DFT results

Q: What does DFT-PBEsol give for rhombohedral MnPd2Al4 in R-3m (remark: doubtful)?
A: The magnetocrystalline anisotropy energy (positive for an easy axis) is -0.026 meV per atom and the magnetocrystalline anisotropy energy per unit volume (positive values favor an easy axis) is -0.277 MJ/m³.

Q: What does optPBE-vdW give for BaZnBiH in P3m1 (remark: without LO-TO splitting)?
A: The highest phonon wavenumber at q = 0 (without LO–TO splitting) is 1132 cm⁻¹.

Q: What does DFT (r2SCAN) give for tetragonal La4SnSe3 in I4/mmm ([110] axis strained uniaxially by -2.25%)?
A: The computed VBM–CBM gap is 0.00 eV.

Task: estimate the hybrid DFT (HSE06) result for cubic Na3SF in Pm-3m.
Answer: computed smallest valence-to-conduction band gap at the same k-point 3.744 eV and median energy of optical excitations 7.759 eV

Task: estimate the PET-MAD-S 1.6 (machine-learned potential) result for tetragonal AgAuZnSiTe4 in I-4.
Answer: Hill shear modulus 17.64 GPa, Hill-averaged Young's modulus 47.31 GPa, C11 61.02 GPa, C12 41.53 GPa, C13 42.80 GPa and C33 71.13 GPa

Q: What does DFT (r2SCAN) give for monoclinic In4Ga2AlAs7 in C2 (under biaxial strain of +0.8% in the (001) plane)?
A: The volume per atom is 26.1 A^3/atom.

Q: What does DFT (LDA) give for CTe2 in Pbcn (at 0.5 GPa)?
A: The computed smallest valence-to-conduction band gap at the same k-point is 0.783 eV.

Task: estimate the DFT-PBEsol result for triclinic CsRbCd2SbAs in P1.
Answer: DOS near EF (about ±0.4 eV) 0.092 states/eV per atom and ΔE relative to the Imm2 configuration 0.174 meV per atom

Q: What does PET-OMAD-S (machine-learned potential) give for rhombohedral SrY4Se5 in R-3m?
A: The C44 is 58.33 GPa, the Poisson's ratio (Hill) is 0.316, the polycrystalline longitudinal sound velocity is 4.434 km s⁻¹, the shear sound speed (polycrystalline) is 2.300 km s⁻¹ and the θD from elastic constants is 265.4 K.

Task: estimate the DFT-PBEsol result for PdNi2B in Cmcm (+1% biaxial strain in the (001) plane, other dimensions held).
Answer: DOS near EF (about ±0.2 eV) 0.648 states/eV per atom, strain-induced change in total energy 3.197 meV per atom and mean in-plane stress σ∥ (positive = tensile) 4.973 GPa

Task: estimate the HISS result for triclinic HfZr2S2Te3Se in P1 (remark: doubtful: it includes the strain energy of another functional's geometry).
Answer: total energy with respect to the Cm configuration with 44% unlike-atom pairs -1.851 meV per atom

Task: estimate the DFT (r2SCAN) result for ZrNbAl6 in Amm2 (on the lattice of ZrNbZn6).
Answer: avg. NN distance rNN 2.767 angstrom and average of the 12 shortest interatomic distances from the Al site 2.805 angstrom

Task: estimate the rev-vdW-DF2 result for monoclinic Pt2Nb2MoWS12 in C2.
Answer: volume per atom 18.7 A^3/atom

Q: What does DFT (r2SCAN) give for orthorhombic Ti2Ga3 in Cmcm?
A: The DOS near EF (about ±0.2 eV) is 0.501 states/eV per atom.

Q: What does DFT (r2SCAN) give for orthorhombic Hf3Co2Ir2Si5 in Pmm2?
A: The E_f is -0.69 eV/atom.

Task: estimate the SG4 result for Ta2GaC MAX phase in P63/mmc (at 4 GPa).
Answer: DOS near EF (about ±0.2 eV) 0.362 states/eV per atom

Task: estimate the PET-OMat-S (machine-learned potential) result for tetragonal BaF2 in P4/nmm ([110] axis strained uniaxially by -1.5%).
Answer: strain-induced change in total energy 0.433 meV per atom and axial stress under uniaxial loading (tensile positive) -0.487 GPa

Task: estimate the hybrid DFT (HSE06) result for IrC4N2H4Br2 in Cmmm (remark: doubtful: it includes the strain energy of another functional's geometry).
Answer: E_f -0.07 eV/atom

Task: estimate the DFT (LDA) result for In2Cu2BiSb in P-4m2 (at 4 GPa).
Answer: volume per atom 20.9 A^3/atom

Task: estimate the PET-OMAD-S (machine-learned potential) result for InGaBi2 in I-42d.
Answer: volume per atom 34.6 A^3/atom

Task: estimate the DFT (LDA) result for monoclinic S in P21/c.
Answer: computed VBM–CBM gap 2.17 eV
Experimentally, S (Fddd) has a band gap of 2.65 eV (direct).

Task: estimate the hybrid DFT (HSE06) result for rhombohedral Sc2FeCo3 in R-3m (under biaxial strain of +1.6% in the (0001) plane).
Answer: magnetic moment 0.86 μB per atom

Task: estimate the vdW-DF2 result for cubic TiMo3 in Fm-3m (at p = 5 GPa).
Answer: volume per atom 16.3 A^3/atom

Task: estimate the PET-OMat-S (machine-learned potential) result for chalcopyrite CdSiP2 ([110] axis strained uniaxially by -0.8%).
Answer: volume per atom 21.6 A^3/atom

Task: estimate the DFT (r2SCAN) result for tetragonal Ir2CoPt in P4mm (udud magnetic order) (remark: doubtful).
Answer: E − E(parallel-spin start) 123.7 meV per Co atom

Task: estimate the PET-OMat-S (machine-learned potential) result for Nb4W5 in C2/m.
Answer: lowest Γ-point phonon frequency excluding acoustic modes (imaginary reported as negative) 113.9 cm⁻¹

Q: What does DFT (r2SCAN) give for gamma-MnS in P63mc (at 3 GPa) (remark: not the ground state)?
A: The magnetic moment is 2.50 μB per atom.

Task: estimate the DFT (r2SCAN) result for CaCo2O3 in Cmmm.
Answer: crystal density 4.838 g/cm^3, avg. NN distance rNN 1.987 angstrom, cell length a 3.835 angstrom, lattice constant b 11.36 angstrom, c lattice constant 3.246 angstrom and average of the 4 shortest interatomic distances from the Co site 1.902 angstrom

Q: What does PBEsol+DMFT give for orthorhombic Pt3Pd2In in Fddd (at p = 2.5 GPa)?
A: The highest long-lived on-site d-electron moment in the paramagnetic (PM) phase is 0.023 Bohr magnetons, the largest instantaneous d-shell magnetic moment is 0.706 Bohr magnetons and the quasiparticle mass enhancement is 1.015.

Q: What does DFT (r2SCAN) give for Cd5ZnSSe5 in P3m1?
A: The threshold energy for strong absorption (10 per micrometer) is 2.924 eV, the reflectance R at λ = 589 nm is 21.10 %, the refractive index at a wavelength of 589 nm is 2.671, the Im(ñ) at 589 nm is 0.255, the refractive index at a wavelength of 193 nm is 2.392 and the Im(ñ) at 193 nm is 1.586.

Task: estimate the HISS result for cubic Al in Fm-3m (+1.12% shear, axes [001] and [110]).
Answer: computed VBM–CBM gap 0.00 eV
In the lab, unstrained Al (Fm-3m) shows a band gap of 0 eV (a metal, no gap).

Task: estimate the DFT (r2SCAN) result for monoclinic Rb2LaSbTe3S in Pm.
Answer: E_f -1.26 eV/atom